Simulation summary

Calculations on bismuth telluride (R3̄m) (+0.75% biaxial strain in the (0001) plane) with PBE+D3(BJ) (remark: doubtful: the gap is so narrow that the bands may be inverted) yield an orientationally averaged effective hole mass (harmonic average) of 0.062 m0. When unstrained Bi2Te3 (R-3m) is measured, the hole mass is 0.21 m_e (300 K).
Calculations on MgZn4S4Se (R3m) (+4.5% uniaxial strain along [0001]) with PBEsol (remark: doubtful: the cell isn't fully relaxed) yield an orientationally averaged effective hole mass (harmonic average) of 0.489 m0, an energy relative to the unstrained structure of 14.40 meV per atom and a uniaxial normal stress (compression negative) of 4.925 GPa.
Calculations on YAlO3 (Imma) with PBEsol yield an orientationally averaged effective hole mass (harmonic average) of 0.972 m0, a G_Hill of 104.2 GPa, a VRH-averaged elastic modulus E of 266.4 GPa and an E − E(R3̄c) of -2.19 meV per atom.
Calculations on HfSi3O8 (Fmm2) with PBEsol (remark: doubtful) yield an orientationally averaged effective hole mass (harmonic average) of 1.861 m0.
Calculations on indium phosphate (P3₁21) with PBEsol (remark: doubtful) yield an orientationally averaged effective hole mass (harmonic average) of 3.712 m0.
Calculations on Ga₂AlPAs₂ (I4̄m2) with PBE yield an orientationally averaged effective hole mass (harmonic average) of 0.158 m0, a G_Hill of 43.43 GPa, a VRH-averaged elastic modulus E of 107.4 GPa, an elastic constant C11 of 133.3 GPa and an elastic constant C12 of 22.51 GPa.
With LDA, we obtain for BaSrHf₂O₆ (P4/nbm) (remark: doubtful) an orientationally averaged effective hole mass (harmonic average) of 1.965 m0.
Calculations on Ba₂ZrTiO₆ (P4/mmm) (at 16 GPa) with PBEsol yield an orientationally averaged effective hole mass (harmonic average) of 1.167 m0.